Simulation summary

* amorphous SiO2 surface bearing 4.1 OH groups per nm², reaction O-H* + SiH3(NSi2H6) → O-SiH3* + disilazane, 1.45 nm² cell: r2SCAN+rVV10 (remark: one patch of a glass that a learned potential made; the slab has a lower form) lower limit on the imaginary-mode wavenumber at the TS 187 cm-1, zero-point vibrational energy (ZPVE) correction to the transition-state energy vs separated reactants -0.01 eV